HSE06 ΔSCF on r²SCAN geometries predicts that the nearest metal to an H on metal at an O vacancy holding one H (charge -1; with two electrons trapped on metals) in amorphous InGaZnO_x (In/Ga/Zn molar ratio 2/1/3) (remark: not checked against measurements; a learned potential made the glass; without the cell's charged background, about 0.2 eV higher per unit of positive charge; most sites may ionize in a larger cell; some sites aren't minima in HSE06; some sites include a lasting rearrangement of the glass; most sites are probably less stable than at charge +1) has a core-level Ga 2p binding-energy shift (relative to its element's mean in the defect-free film, mean over 4 sites where that is Ga) of -0.06 eV, a core-level Ga 2p binding-energy shift (relative to its element's mean in the defect-free film, lowest of 4 sites where that is Ga) of -0.26 eV, a core-level Ga 2p binding-energy shift (relative to its element's mean in the defect-free film, highest of 4 sites where that is Ga) of 0.14 eV, a core-level In 3d binding-energy shift (relative to its element's mean in the defect-free film, mean over 8 sites where that is In) of -0.17 eV, a core-level In 3d binding-energy shift (relative to its element's mean in the defect-free film, lowest of 8 sites where that is In) of -0.96 eV and a core-level In 3d binding-energy shift (relative to its element's mean in the defect-free film, highest of 8 sites where that is In) of 0.40 eV. r²SCAN ΔSCF predicts that a Ga atom (neighbours O at 1.82, 1.91 and 1.92 Å; H at 1.61 Å; nearest metal Ga at 2.87 Å; 1.62 Å from the defect) at an O vacancy holding one H (charge +1; as H on metal; the missing O was bonded to 2 Ga and 1 Zn; nearest metals Ga at 1.7 Å, Ga at 1.7 Å, Zn at 2.6 Å, Ga at 3.5 Å and Zn at 3.5 Å) in amorphous InGaZnO_x (In/Ga/Zn molar ratio 2/3/1) (remark: not checked against measurements; a learned potential made the glass; includes a lasting rearrangement of the glass; without the cell's charged background, about 0.2 eV higher per unit of positive charge) has a core-level Ga 2p binding-energy shift (relative to its element's mean in the defect-free film) of 0.23 eV. LAK ΔSCF on r²SCAN geometries predicts that a Ga atom (with a share of the trapped electrons; neighbours O at 1.85, 1.88 and 1.90 Å; nearest metal Zn at 2.49 Å; 4.39 Å from the defect) at interstitial H (charge -1; as a hydroxyl; nearest metals Ga at 2.3 Å, Zn at 2.4 Å, Ga at 2.5 Å, Ga at 2.5 Å and Zn at 2.7 Å) in amorphous Ga-Zn oxide (Ga:Zn = 2:1) (remark: not checked against measurements; a learned potential made the glass; metals trap two of the electrons; includes a lasting rearrangement of the glass; without the cell's charged background, about 0.2 eV higher per unit of positive charge) has a core-level Ga 2p binding-energy shift (relative to its element's mean in the defect-free film) of -0.48 eV. LAK ΔSCF on r²SCAN geometries gives a random atom in amorphous indium-gallium oxide (1:1 In:Ga) (pristine structure) (remark: not checked against measurements; a learned potential made the glass) a core-level Ga 2p binding-energy shift (relative to its element's mean in the defect-free film, mean over 16 sites) of -0.04 eV, a core-level Ga 2p binding-energy shift (relative to its element's mean in the defect-free film, lowest of 16 sites) of -0.38 eV, a core-level Ga 2p binding-energy shift (relative to its element's mean in the defect-free film, highest of 16 sites) of 0.30 eV, a scatter (1σ) of the core-level Ga 2p binding-energy shift (over 16 sites) of 0.22 eV, a core-level Ga 2p binding-energy shift (relative to its element's mean in the defect-free film, mean over the 9 sites where it's bonded to 4 O) of 0.05 eV and a core-level Ga 2p binding-energy shift (relative to its element's mean in the defect-free film, mean over the 6 sites where it's bonded to 5 O) of -0.13 eV. HSE06 ΔSCF predicts that a Ga atom (bonded to 3 N at 1.85 to 1.87 Å; 2.4 Å from the defect's centre; 1.8 Å into the GaN from the interface at the N face (000-1) of GaN) at an N vacancy (charge +3; 0.9 Å into the GaN from the interface at the N face (000-1) of GaN) in a stack of Al2O3 on GaN(0001) (remark: atoms' shifts narrowly missed their lab check; one small model of the interface; the glass has partly ordered) has a core-level Ga 2p binding-energy shift (relative to the same atom without the defect) of 2.07 eV. r²SCAN ΔSCF gives a Ga atom (with a share of the trapped electrons; neighbours O at 1.86, 1.97 and 2.11 Å; nearest metal Zn at 2.59 Å; 1.55 Å from the defect) at an O vacancy (charge 0; the missing O was bonded to 2 Ga and 1 Zn; nearest metals Ga at 1.6 Å, Zn at 1.7 Å, Ga at 2.8 Å, Zn at 3.0 Å and Ga at 3.2 Å) in amorphous Ga-Zn oxide (Ga:Zn = 1:1) (remark: not checked against measurements; a learned potential made the glass) a core-level Ga 2p binding-energy shift (relative to its element's mean in the defect-free film) of -0.39 eV. HSE06 ΔSCF on r²SCAN geometries gives a Ga atom (with a share of the trapped electrons; neighbours O at 1.85, 1.87 and 1.96 Å; nearest metal Ga at 2.42 Å; 1.59 Å from the defect) at an O vacancy holding one H (charge -1; as H on metal; the missing O was bonded to 3 Ga; nearest metals Ga at 1.6 Å, Ga at 1.7 Å, Ga at 2.1 Å, Ga at 3.4 Å and Ga at 3.5 Å) in amorphous In-Ga-Zn oxide (In:Ga:Zn = 1:4:1) (remark: not checked against measurements; a learned potential made the glass; metals trap two of the electrons, and in HSE06 such forms are almost never as stable as charge +1; without the cell's charged background, about 0.2 eV higher per unit of positive charge) a core-level Ga 2p binding-energy shift (relative to its element's mean in the defect-free film) of -0.82 eV. PBEsol ΔSCF on HSE06 geometries gives a Ga atom (bonded to 3 O at 1.82 to 1.96 Å and 1 N at 1.91 Å; bonded to the added N; 4.1 Å into the amorphous InGaZnO4 from the interface) at an O vacancy with added N (charge +1; 2.2 Å into the amorphous InGaZnO4 from the interface) in a stack of model 2 of the amorphous SiO2/amorphous InGaZnO4 heterostructure (remark: atoms' shifts narrowly missed their lab check; one small model of the interface; includes a wider rearrangement of the stack; atoms move off their sites) a core-level Ga 2p binding-energy shift (relative to the same atom without the defect) of 0.36 eV, an initial-state part of the Ga 2p shift (relative to the same atom without the defect) of 0.62 eV and a final-state (screening) part of the Ga 2p shift (relative to the same atom without the defect) of -0.26 eV.